compound  symmetry  system  theory  remark  mean electron mass [electron masses]
ordered CdS₀.₂₅Te₀.₅Se₀.₂₅  Pmm2  -  DFT (LDA)  -  0.05
ordered Mg₀.₆Cd₀.₂Hg₀.₂S₀.₂Se₀.₈  Pm  -1.2% isotropic strain within the (001) plane  DFT-PBE  -  0.12
ordered Mg₀.₂Zn₀.₈S₀.₆Se₀.₄  R3m  -  DFT-PBE  -  0.15
In₂ScYN₄  Pm  +3% isotropic strain within the (001) plane  DFT (r2SCAN)  -  0.20
VTa₃O₁₀  Pm  +3% isotropic strain within the (001) plane  DFT (r2SCAN)  doubtful  4.04
TaAlCa₂O₆  P4/mmm  -  DFT-PBEsol  doubtful  0.39
HfSiC₂  P6₃mc  -  DFT-PBE  -  0.52
AlB₃N₄  Pmm2  under 4 GPa  PBE+D3(BJ)  -  0.67
ScGaAlN3  I4mm  -1% biaxial strain in the (001) plane  MS2  doubtful  0.30
β-Li₂SO₄  -  -  r2SCAN+D3(BJ)  -  0.63
zinc blende BSb  -  -  DFT-PBE  -  0.32
K2SeBr6  Fm-3m  +2% uniaxial strain along [111], other dimensions held  DFT (r2SCAN)  doubtful  0.38
CuCsCl₃  C222₁  +1% isotropic strain within the (001) plane  BLYP+D3  doubtful: the gap is so narrow that the bands may be inverted  3.83
ordered Zr₀.₅Hf₀.₅O₂  P-4m2  under 9 GPa  DFT (LDA)  -  0.78
ordered Sc₀.₅In₀.₅N  I4₁/amd  -  DFT-PBEsol  -  0.21
Pb3ZrTi2O9  P4mm  -  DFT (LDA)  -  0.95